First-principles data

| Crystal | Symmetry | Case | Method | Remark | Result |
|---|---|---|---|---|---|
| fluorinated m-HfO2(001) with 7.6 bridging F/nm² | - | O atom (bonded to O and 2 Hf of the surface) of adsorbed atomic O, surface concentration Γ = 0.95 nm⁻² | r2SCAN+rVV10 | one of several forms of this termination; the surface is metastable, as it has a lower form | d(O_ads–O_surf) 1.49 Å; smallest r(O–Hf) to a substrate atom 2.07 Å; O-Hf bond length to surface (max) 2.24 Å; vertical offset Δz from the highest non-H atom of the pre-adsorption surface -0.2 Å |
| monoclinic ZrO2 | P21/c | Ge on Zr's site next to interstitial O, charge 0, at a 4-fold site of O, C1 symmetry | HSE06 at r2SCAN's lattice | the structure may be metastable in r2SCAN | O-O bond distance at the defect site 1.401 Å |
| bare Si0.5Ge0.5(100) in the p(2×2) buckled-dimer reconstruction | - | O atom (bonded to O, and to Ge of the surface) of intact adsorbed O3, surface concentration Γ = 0.82 nm⁻² | r2SCAN+rVV10 | one random arrangement of the alloy; at best metastable, as a reacted form is lower | O–O bond length 1.40 Å; distance from adsorbate O to the bonded surface Ge atom 1.87 Å; vertical offset Δz from the highest non-H atom of the pre-adsorption surface 1.3 Å |
| hydroxylated bixbyite In2O3(111), with 3.4 bridging OH per nm² | - | O atom (in HO2; bonded to O, and to 2 In of the surface) of the adsorbed product of the step OH* + H2O2 → OOH* + H2O, coverage 0.56 per nm² | r2SCAN+rVV10 | the product may have lower forms | O–O bond length 1.47 Å; smallest r(O–In) to a substrate atom 2.29 Å; O-In bond length to surface (max) 2.40 Å; vertical offset Δz from the highest non-H atom of the pre-adsorption surface 0.0 Å |
| bare anatase TiO2(101) | - | O atom (bonded to O, and to Ti of the surface) of intact adsorbed O3, coverage 0.86 per nm² | r2SCAN+rVV10 | - | O–O bond length 1.29 Å; distance from adsorbate O to the bonded surface Ti atom 2.33 Å; vertical offset Δz from the highest non-H atom of the pre-adsorption surface 1.4 Å |
| beta-gallium(III) oxide | #12 | complex formed by interstitial O and an Al-on-Ga substitution, q = +1, 6-coordinate Ga and 3-coordinate O sites, point group C1 | DFT-r2SCAN | - | O-O bond distance at the defect site 1.333 Å; ⟨d(Al–O)⟩ over 4 O neighbors of the defect Al 1.878 Å; net μ_spin 1 Bohr magnetons |